At the DD-RSH-CAM level, an interstitial Cu atom in ordered GeSe₀.₂₅S₀.₇₅ (space group P1̄) (alloy with an ordered atomic arrangement) shows a distance from the Cu atom to its nearest neighbour, S (charge +1) of 2.34 Å and a distance from the Cu atom to its nearest neighbour, S (charge -1) of 2.33 Å.